Calculated properties

Task: estimate the optB88-vdW result for monoclinic Ag2SiTe3 [P2_1/c].
Answer: hole mass (harmonic mean over directions) 0.592 m_e

Task: estimate the DFT (PBEsol) result for monoclinic NaLiZnO2 [C2/m] (remark: doubtful).
Answer: hole mass (harmonic mean over directions) 0.940 m_e

Q: What does rVV10 give for monoclinic ordered Hf0.8Zr0.2SSe [Cm]?
A: The hole mass (harmonic mean over directions) is 0.301 m_e, the shear modulus (Hill average) is 23.80 GPa, the Young's modulus (Hill average) is 58.92 GPa and the Poisson's ratio (Hill average) is 0.238.

Q: What does DFT (PBEsol) give for monoclinic ordered PtI0.5BrCl1.5 [Cc] (remark: doubtful)?
A: The hole mass (harmonic mean over directions) is 4.820 m_e.

Task: estimate the DFT (r2SCAN) result for monoclinic Cs2PbCd2Se4 [C2/m].
Answer: hole mass (harmonic mean over directions) 1.197 m_e

Task: estimate the HLE16 result for InGaSSe [Pmn21].
Answer: hole mass (harmonic mean over directions) 0.658 m_e

Q: What does DFT (r2SCAN) give for orthorhombic ZnSiO3 (zinc metasilicate) [Pnma]?
A: The hole mass (harmonic mean over directions) is 1.963 m_e.

Task: estimate the DFT (r2SCAN) result for monoclinic B8P2As2BiSb3 [Pm].
Answer: hole mass (harmonic mean over directions) 0.230 m_e and energy of mixing from B4PAsSb2 and B4PAsBi2 in the R3m structure 1.294 meV/atom